Calculated properties

crystal; space group; system; method; remark; cleavage energy [J/m^2]
SbTaSe4; No. 8; free-standing 2D crystal, 3-layer stack; DFT-LDA; -; 0.4
3R-gallium selenide; -; free-standing 2D crystal, 1-layer; PET-OMAD-S+D3(BJ) (machine-learned potential); -; 0.5
rhombohedral graphite (C); R-3m; sheet, 5 layers; DFT-LDA; doubtful; 0.2
ordered SnS1.5Se0.5; No. 8; free-standing 2D crystal, 2-layer stack; PET-OMAD-S+D3(BJ) (machine-learned potential); -; 0.5
α-tin monosulfide; No. 62; free-standing 2D crystal, 1-layer; r²SCAN+rVV10; -; 0.5
ordered Al0.25In0.75Se; No. 1; free-standing 2D crystal, 4-layer stack; r²SCAN+D3(BJ); -; 0.4
ZrSnSSe3; Cm; sheet, 2 layers; DFT-LDA; -; 0.2
Sn3MgO4 (tin magnesium oxide); No. 38; free-standing 2D crystal, 2-layer stack; PET-OMat-S+D3(BJ) (machine-learned potential); -; 0.4